## PdSbAs (space group Pmn21), +0.8% biaxial strain in the (001) plane
SevenNet-0 (machine-learned potential) results
remark: doubtful: it relaxed to a cell whose proportions differ from the given one's by over 8%; without LO-TO splitting
ω$_{max}$(Γ): 185 cm⁻¹

## Cs$_{2}$VI$_{3}$F (space group Immm, No. 71), +3% strain applied along the [010] axis
DFT-PBEsol results
remark: without LO-TO splitting
ω$_{max}$(Γ): 309 cm⁻¹

## KNaPH (space group P3m1, No. 156)
HISS results
remark: without LO-TO splitting
ω$_{max}$(Γ): 2276 cm⁻¹

## Hf$_{2}$TiSe$_{3}$S$_{3}$ (space group P1, No. 1)
rVV10 results
remark: without LO-TO splitting
ω$_{max}$(Γ): 304 cm⁻¹

## Nb$_{4}$CN (space group P$\bar{3}$m1, No. 164)
DFT-PBEsol results
remark: without LO-TO splitting
ω$_{max}$(Γ): 636 cm⁻¹

## RbMgTlF$_{4}$ (space group I4mm, No. 107), (001)-plane biaxial strain: +1.2%
DFT-r2SCAN results
remark: without LO-TO splitting
ω$_{max}$(Γ): 458 cm⁻¹

## Ba2CoAuN (space group P4/mmm)
DFT-HSE06 results
remark: without LO-TO splitting
ω$_{max}$(Γ): 756 cm⁻¹

## HfSiC$_{2}$ (space group P6$_{3}$mc, No. 186)
PET-MAD-S 1.6 (machine-learned potential) results
remark: without LO-TO splitting
ω$_{max}$(Γ): 891 cm⁻¹

## SnPb$_{2}$SSe$_{2}$ (space group P$\bar{3}$m1, No. 164)
DFT-PBEsol results
remark: without LO-TO splitting
ω$_{max}$(Γ): 202 cm⁻¹

## FeCo4Ga3 (space group P4/mmm)
MACE-MPA-0 (machine-learned potential) results
remark: without LO-TO splitting
ω$_{max}$(Γ): 229 cm⁻¹

## TiV2S4Se2 (space group P-3m1)
r2SCAN+rVV10 results
remark: without LO-TO splitting
ω$_{max}$(Γ): 409 cm⁻¹

## ZnHg2TeSSe (space group P21)
DFT-PBEsol results
remark: without LO-TO splitting
ω$_{max}$(Γ): 293 cm⁻¹

## VHfWC$_{3}$ (space group P$\bar{3}$m1, No. 164)
DFT-PBEsol results
remark: without LO-TO splitting
ω$_{max}$(Γ): 711 cm⁻¹

## ScRhPdCd (space group F$\bar{4}$3m, No. 216)
DFT-PBEsol results
remark: without LO-TO splitting
ω$_{max}$(Γ): 214 cm⁻¹

## Ag$_{2}$HgSiS$_{2}$Se$_{2}$ (space group Fmm2, No. 42)
PET-OMAD-S (machine-learned potential) results
remark: without LO-TO splitting
ω$_{max}$(Γ): 466 cm⁻¹

## PtZn$_{2}$Si (space group P6$_{3}$/mmc, No. 194)
PET-OMat-S (machine-learned potential) results
remark: without LO-TO splitting
ω$_{max}$(Γ): 330 cm⁻¹